The etch step *AsH2 + *AsH → *As + AsH3(g) (AsH3 forming from AsH2 and a neighbouring AsH; once the site has reacted with 3 HCl) on clean In$_{0.5}$Ga$_{0.5}$As(110) surface (periodic slab with a lateral area of 1.46 nm²) was studied in HSE06-D3(BJ)//r2SCAN+rVV10 (remark: not checked against measurements; the alloy is an ordered stand-in; the initial surface may have a lower form; the product's form varies between like surfaces), where its energy of reaction to the adsorbed products, before desorption equals 0.82 eV.
The reaction SiCl3* + H* → SiCl2* + HCl(g) (elimination from an adsorbed fragment; the group's Cl leaves with the other site's H, and its Si atom bonds to that site) at the two atoms of one dimer (Ge-SiCl3 and Ge-H) on otherwise hydrogen-terminated Ge(001) 2x1 surface (2.56 nm² slab cell) was studied in r2SCAN+rVV10 (remark: not checked against measurements), where its ΔE to the non-interacting products (reaction energy) equals 2.13 eV, its reaction energy, final state = products on the surface before desorption equals 1.86 eV and its energy required to desorb the gaseous product equals 0.27 eV.
Within optB88-vdW//rev-vdW-DF2, the reaction Ni(iPr-dad)2* → Ni(iPr-dad)* + iPr-dad* on Ni/Si-terminated NiSi(010) (axes b < a < c) (iPr-dad: 1,4-diisopropyl-1,4-diazabutadiene) (remark: this method puts whole depositions too far uphill; the surface itself rearranges) is found to have an energy change of the surface reaction, each species adsorbed on its own of -2.43 eV.
hydrogen transfer from cyclo[CCHCHCHCHCH]* to the mixed Si–Ti-terminated C54-TiSi$_{2}$(131) surface (axes a < b < c), giving cyclo[CCCHCHCHCH]* + H* was studied in RPBE//rev-vdW-DF2 (remark: not checked against measurements), where its energy change of the surface reaction, each species adsorbed on its own equals 0.31 eV.
The etch step (*N)2SiF2 + HF(g) + HF(g) → (*N)SiF3 + *NH + HF(g) (HF breaking the Si-N back bond, with a second HF as the proton's relay; once the site has reacted with 1 HF) on amorphous Si$_{3}$N$_{4}$ functionalized with NH$_{2}$ (4.3/nm²) and NH (4.3/nm²) (reacting Si: initial d(Si-F) = 1.59, 1.61 Å, d(Si-N) = 1.73, 1.75 Å, 1.73 Å bond broken, 1.16 nm² supercell) was studied in rev-vdW-DF2//r2SCAN+rVV10 (remark: not checked against measurements; its edge-sharing tetrahedra may be unusually reactive; one patch of a glass that a learned potential made; one site of one small amorphous model; the surface is metastable, as it has a lower form), where its relative energy of the separated products (separated reactants = 0) equals -0.05 eV and its energy change on forming the adsorbed products from the separated reactants equals -0.80 eV.
Within rev-vdW-DF2//r2SCAN+rVV10, the reaction O-Ta(NMe2)4* + OH → O-Ta(NMe2)3(OH)* + NMe2 (ligand's substitution by a radical; following O-H* + Ta(NMe2)5 → O-Ta(NMe2)4* + HNMe2; the grafted Ta is bonded to one O of the surface) on hydroxylated (101) surface of α-cristobalite SiO$_{2}$, 4.9 OH nm⁻², all single silanols (1.63 nm² slab cell) (remark: not checked against measurements) is found to have a reaction energy after desorption of the gaseous product, relative to the separated reactants of -1.76 eV, a pre-desorption reaction energy, from separated reactants to adsorbed products of -1.99 eV and an energy required to desorb the gaseous product of 0.23 eV.
the reaction cyclo[CCHCHCHCHCH]* → CHCHCHCHCCH* on W(110) was studied in optB88-vdW//rev-vdW-DF2 (remark: not checked against measurements), where its energy change of the surface reaction, each species adsorbed on its own equals -1.19 eV.
the reaction HI* → H* + I* on Mo(110) precovered with 1.7 PhEt per nm² (1.75 nm² cell, PhEt: ethylbenzene) was studied in rev-vdW-DF2 (remark: not checked against measurements; the search may have missed a lower arrangement of the layer), where its energy change of the surface reaction, each species adsorbed on its own equals -2.53 eV.
the reaction SiHCl$_{3}$* → SiHCl$_{2}$* + Cl* on Si-terminated CoSi$_{2}$(111) precovered with 9.0 Cl per nm² (simulation cell of 1.12 nm² in the surface plane) was studied in rev-vdW-DF2 (remark: not checked against measurements; the surface itself rearranges; the layer rearranges into a higher form than its reference, and a lower one may exist; may include a further rebuilding of the surface), where its energy change of the surface reaction, each species adsorbed on its own equals 1.71 eV.
Within RPBE//rev-vdW-DF2, the reaction HCHO* → CH2* + O* on Al-terminated Ni2Al3(10-11) (remark: not checked against measurements) is found to have an energy change of the surface reaction, each species adsorbed on its own of -1.65 eV.
The reaction Si-C + H2S → Si-SH + H-C of one molecule with one Si-C bond in Si$_{40}$O$_{40}$N$_{18}$C$_{10}$H$_{14}$ model of amorphous SiOCN with 11 at.% hydrogen (Si–C scission at a site chosen as representative, 1.86 Å bond, target Si bound to 2 O, 1 N and 1 C, leaving-group C to 2 H and 2 Si at 109°, 110° and 112° to the cleaved bond) was studied in r2SCAN on r2SCAN+rVV10 geometries (remark: the same calculation in r2SCAN+rVV10 missed its lab check on reaction energies; the glass is a bond-switching model), where its product-state energy with the free molecule plus empty glass as the zero of energy (negative = more stable) equals 0.43 eV.
Within RPBE//rev-vdW-DF2, the reaction Al(C2H5)3Cl* + ZrCpCl2* → Zr(C2H5)CpCl2* + Al(C2H5)2Cl* on Al-terminated D023-ZrAl3(110) (remark: this method puts whole depositions too far uphill; a bond is so stretched that an adsorbate may be little more than its pieces) is found to have an energy change of the surface reaction, each species adsorbed on its own of 0.46 eV.